DFT results

MgI2 (magnesium diiodide), sheet | PBEsol | ⟨dNN⟩: 2.910 angstrom | height difference Δz between the highest and lowest atoms: 3.340 angstrom | unit cell dimension a: 4.129 angstrom | average distance from the Mg site to its 6 nearest neighbors: 2.910 angstrom
O3-NaVS2 (No. 166), on the lattice of NaCrS2 | PBEsol | ⟨dNN⟩: 2.516 angstrom | average distance from the V site to its 6 nearest neighbors: 2.426 angstrom
FeP (iron(III) phosphide) (No. 62), on the lattice of FeAs | PBEsol | ⟨dNN⟩: 2.284 angstrom | average distance from the P site to its 6 nearest neighbors: 2.381 angstrom
hexagonal diamond elemental tin | PBEsol | ⟨dNN⟩: 2.819 angstrom | unit cell dimension a: 4.599 angstrom | c-axis lattice parameter: 7.558 angstrom | average distance from the Sn site to its 4 nearest neighbors: 2.822 angstrom
Ge2As2STe4 (No. 8), on the lattice of Ge2Sb2STe4 | r²SCAN | ⟨dNN⟩: 2.570 angstrom
Zr2HfN3 (No. 71), on the lattice of Zr2TiN3 | PBE | ⟨dNN⟩: 2.233 angstrom | average distance from the Hf site to its 6 nearest neighbors: 2.226 angstrom
W2MoO9 (P-3m1), +3% biaxial strain in the (0001) plane, other dimensions held | PBE | ⟨dNN⟩: 1.952 angstrom | smallest first-neighbour distance of tungsten: 1.954 angstrom | maximum distance from W to its first-shell neighbors: 1.955 angstrom
Ga2SeS (No. 187), -3.6% biaxial strain in the (0001) plane, other dimensions held | r²SCAN+rVV10 | ⟨dNN⟩: 2.355 angstrom | smallest first-neighbour distance of gallium: 2.314 angstrom | maximum distance from Ga to its first-shell neighbors: 2.428 angstrom